Computed values

Formula, Symmetry, System, Theory, Remark, Result
missing oxygen atom with 2 added fluorine atoms near the monolayer-MoS₂/amorphous-SiO₂ interface, -, "depth in a-SiO₂ = 1.8 Å, relative to interface 1", r2SCAN+rVV10, one site in one model; not checked against measurements, "−ΔE for the capture of 2 free F atoms, with q = 0 before and after capture 12.18 eV; binding energy (positive if bound) relative to 2 free F atoms (Fermi level at mid-gap of monolayer MoS2) 12.18 eV; binding energy (positive if bound) relative to 2 free F atoms (Fermi level at the CBM of monolayer MoS2) 12.18 eV"
SiO₂ on InGaZnO₄ (both amorphous), -, "O atom (bonded to 1 H at 1.02 Å, 1 Si at 1.67 Å and 1 In at 2.20 Å; bonded to the added H; 1.7 Å into the amorphous SiO2 from the interface) at an O vacancy with added H (charge +1; 1.3 Å into the amorphous SiO2 from the interface) in a stack", HSE06 ΔSCF, atoms' shifts narrowly missed their lab check; one small model of the interface; includes a wider rearrangement of the stack; atoms move off their sites; the passivant doesn't stay bonded at the defect; a lower structure may be missing, O 1s core-level shift relative to the same atom in the defect-free structure 1.39 eV
silicon-rich hydrogenated amorphous silicon nitride (SiN:H) with 13% H (modelled as Si52N56H16), -, "reaction Si-H + H2 → Si-H + H2 of one molecule with one Si-H bond, at one 1.49 Å bond picked as typical, with the attacked Si bonded to 1 H, 1 N and 2 Si, and the leaving H to 1 Si, in the product", r2SCAN+rVV10, the glass is a bond-switching model, separation between the Si under attack and the incoming molecule's attacking H 1.49 angstrom
beryllium telluride (BeTe), F-43m, under [110] uniaxial tensile stress, HSE06 on r2SCAN geometries, on a coarse k-mesh that may miss the band edges, Eg at the highest stress reached with r2SCAN 1.57 eV
vitreous HfAl₂O₅, -, "reaction Al-O + H2 → Al-H + H-O of one molecule with one Al-O bond, one site selected for a low-lying product, d(Al–O) = 1.73 Å, ∠Al–O–Al = 116° and 125° involving this bond, attacked Al with 4 O neighbors, leaving O with 3 Al", PBE0-D3(BJ) on r2SCAN+rVV10 geometries, not checked against measurements; a learned potential made the glass; the search is unsure in glasses with a metal, E(pre-reaction complex) − E(empty glass) − E(free molecule) 0.39 eV
C₂H₆ on chlorinated r-TiO₂(110) with terminal and bridging Cl densities of 2.6 and 2.6 nm⁻², -, molecularly adsorbed at 0.87 per nm², r2SCAN+rVV10, -, net QTAIM charge of the adsorbate 0.03 e; change in vacuum level on adsorption -0.26 eV
cubic Y2O3, Ia-3, "Ca on Y's site next to Si on Y's site, charge +1, C1 symmetry", HSE06 at r2SCAN's lattice, -, mean Si–O distance (defect Si to 4 O neighbours) 1.679 angstrom
zinc-blende GeSi, F-43m, "Ta on Ge's site, ordered model, charge -1, 2 unpaired electrons", PBEsol (partly with r2SCAN force constants) + T-matrix, "not checked against measurements; leaves out scattering by the defect's spin or reorientation; from a small supercell, whose images affect the defect strongly; the real, disordered material conducts heat much less well", "lowest resonance frequency in phonon scattering from the phase shifts, including broad resonances 1.9 THz"
vanadium metal (V), Im-3m, under [100] uniaxial tensile stress, RPBE, -, true tensile stress at 1% strain 1.55 GPa; true tensile stress at 2.5% strain 3.78 GPa; true tensile stress at 5% strain 7.20 GPa
diffusion of the pair of substitutional Mn and a vacancy on Rh sites in bulk CsCl-type RhAl, -, -, DFT-r2SCAN, not checked against measurements, energy barrier for migration 3.69 eV
In₂O₃ (Ia-3) doped with silicon to 4.8×10²⁰ cm⁻³ (1.56% of the indium sites), -, "periodic neutral impurity centers of point group -3, first coordination shell of 6 O, pristine r2SCAN lattice vectors, non-SOC calculation", TASK on r2SCAN geometries, "not checked against measurements; another form is close in energy, and other methods may prefer it", "doped-to-undoped band velocity ratio at the Fermi surface, corrected for supercell band folding 1; unfolded spectral weight at the Fermi level 99 %; contribution of silicon orbitals to the band on the Fermi surface (FS) 0.4 %; replaced-atom character of the undoped band at the Fermi surface 0.9 %"
gaseous Os(OH)4, -, name: tetrahydroxoosmium, binary-encounter-Bethe (BEB) theory on G0W0 levels//ωB97X-D3(BJ), not checked against measurements; a ground state's spin is unsure, total ionisation cross section σ_ion for 10 eV electrons 0.110 Å²; total ionisation cross section σ_ion for 12 eV electrons 0.577 Å²; total ionisation cross section σ_ion for 15 eV electrons 1.97 Å²; total ionisation cross section σ_ion for 20 eV electrons 4.81 Å²; total ionisation cross section σ_ion for 30 eV electrons 8.98 Å²; total ionisation cross section σ_ion for 50 eV electrons 12.8 Å²
cubic diindium trioxide, -, "(Ga_In–V_In) defect complex, In sites: CN = 6 to O, d_avg = 2.19 Å, and CN = 6 to O, d_avg = 2.19 Å, M = 1 μB (q = -2), 0 μB (q = -3), metastable at q = -3", DFT-r2SCAN, "one charge is never the lowest (negative U); such barriers missed their lab check, and real ones can be far lower", "classical activation energy for electron capture at charge -2, from the CC diagram 0.15 eV; Marcus-theory energy barrier to electron capture, initial charge -2 0.12 eV"
"t-Hf₀.₅Zr₀.₅O₂ (110) slab in vacuum (P42/nmc, 2 cation layers)", -, "indexed with a 3.6 × 3.6 × 5.2 Å unit cell, Hf and Zr alternating plane by plane, lateral cell vectors relaxed, areas per the as-cut cell, unpassivated faces", r2SCAN+rVV10, not checked against measurements, ΔE_bulk of the parent phase relative to the m-phase (P21/c) 94.9 meV per cation
hydroxylated β-Ga₂O₃(010) with 5.8 μ1-OH and 5.8 μ-OH per nm², -, "etch step *Ga + *OH + HBr(g) → *Ga-Br + H2O(g) (HBr turning OH into H2O), cell area 1.37 nm²", HSE06-D3(BJ)//r2SCAN+rVV10, not checked against measurements; a better way to the gas may need less, desorption energy E_des of the volatile product 1.25 eV
[Pt(C₃H₂O₄)(OH)₂(H₂O)₂] (solvent: water), -, "octahedral, singlet, ligand bound by 2 carboxyl O; ligand, in any protonation state: malonate", ωB97M-V/SMD//B3LYP-D4 with no outer waters, -, partial charge on Pt from IAO population analysis 1.74 e; total IAO charge on the malonate ligand -1.24 e; mean q_IAO per H₂O ligand 0.23 e; mean IAO fragment charge per hydroxido ligand -0.48 e; intrinsic atomic orbital (IAO) charge of the most positive hydrogen 0.457 e
single cobalt adatom on Ru(0001) whose surface layer is a quarter Ge, -, -, transition-state theory on PBEsol, "not checked against measurements; the added element's arrangement is assumed; the prefactor is assumed, and may be tenfold off", exchange rate per path with a surface atom at 25 °C 27 s⁻¹; exchange rate per path with a surface atom at 100 °C 4600 s⁻¹; exchange rate per path with a surface atom at 250 °C 1.6e+06 s⁻¹; exchange rate per path with a surface atom at 400 °C 4.1e+07 s⁻¹
amorphous In-Ga oxide (In:Ga = 1:2), -, "O atom (bonded to 1 In and 2 Ga; 2.88 Å from the defect) at an O vacancy holding one H (charge -1; as H on metal; the missing O was bonded to 3 Ga; nearest metals Ga at 1.9 Å, Ga at 2.1 Å, Ga at 2.4 Å, Ga at 2.7 Å and Ga at 3.4 Å)", LAK on r2SCAN geometries, "such values missed their lab check; a learned potential made the glass; it may ionize in a larger cell; metals trap two of the electrons, and in HSE06 such forms are almost never as stable as charge +1", ¹⁷O quadrupole coupling constant (C_Q) 3.58 MHz
gas-phase abstraction Ir(acac)(CO)2 + O → Ir(CH3C(O)CHC(CH2)O)(CO)2 + OH, -, acac: acetylacetonate, ωB97X-D3(BJ), -, C–H interatomic distance for the bond that reacts in the first reactant 1.10 angstrom; Mayer's bond order for the reacting carbon-hydrogen bond in the first-listed reactant 0.95; atomic charge of Ir in the first reactant from Hirshfeld population analysis 0.09 e; partial charge on the reacting carbon atom of the first reactant (Hirshfeld) -0.11 e
decomposition of surface-bound (CH₃)₂NNH₂ to surface-bound CH₃N(CH₂)NH₂ and H on Rh(111) with 3.0 coadsorbed CH₂CHCH₂ per nm², -, supercell area of 1.01 nm², rev-vdW-DF2, "this method missed its lab check on clean surfaces' barriers; the barrier may be too high, as the path starts above the reactants' lowest state; the layer rearranges into a higher form than its reference, and a lower one may exist", "activation barrier relative to the adsorbed reactant 0.94 eV; ΔΔE_TS (covered − clean, each vs. gas phase) 1.00 eV"
"Pd/Pt(100), single adatom at a close-packed step", -, -, transition-state theory on r2SCAN+rVV10, "this method missed its lab check on barriers; the program warned about an electronic state; the prefactor is assumed, and may be tenfold off", step-down rate per path via exchange with a step-edge atom at 25 °C 3e-08 s⁻¹; step-down rate per path via exchange with a step-edge atom at 100 °C 0.00031 s⁻¹; step-down rate per path via exchange with a step-edge atom at 250 °C 11 s⁻¹; step-down rate per path via exchange with a step-edge atom at 400 °C 3900 s⁻¹
"V-doped SiGe (F-43m, 7.3×10²⁰ cm⁻³, 3.12% of Ge sites substituted)", -, "ordered alloy, periodic dopants in charge state q = 0, undoped lattice parameters from r2SCAN, w/o SOC", TASK on r2SCAN geometries, not checked against measurements, mean energy of the second-lowest majority-spin V d level in the valence band (above the valence band edge) -0.480 eV; bottom of the second-lowest majority-spin V d level in the valence band (above the valence band edge) -0.750 eV; top of the second-lowest majority-spin V d level in the valence band (above the valence band edge) -0.230 eV; filling of the second-lowest majority-spin V d level in the valence band 100 %; share on V of the second-lowest majority-spin V d level in the valence band 63 %
a shorted capacitor of polar (Pca21) Hf0.5Zr0.5O2 (001) between Ti-ended TiN(111) electrodes, -, "8 cation planes thick, ordered alloy, rock-salt TiN strained to fit the film, abrupt single-domain model, polarization counted from cubic fluorite, with Ta in place of all the outermost cations and 1/2 O added for each outermost cation at its top interface, at the top electrode", TASK on r2SCAN+rVV10 geometries, the same calculation in r2SCAN+rVV10 missed its lab check; includes any change in the interface's bonding, n-type SBH difference between polarization states (away from minus toward the electrode) 0.09 eV
"initially bare amorphous HfO2, then modified (added HBr: 7.5 per nm²)", -, "recoil ejection of Br from the surface, kick along the outward normal to the Br atom, which has no covalent bonds to the surface and lies 2.23 Å below the highest atom, 1.19 nm² cell at 0 K, one trajectory after a recoil of 5.44 eV", r2SCAN molecular dynamics, a learned potential made the glass, normal translational energy En of Br at time 119.8 fs 2.22 eV; normal translational energy En of Br at time 142.3 fs 2.00 eV; normal translational energy En of Br at time 164.8 fs 1.84 eV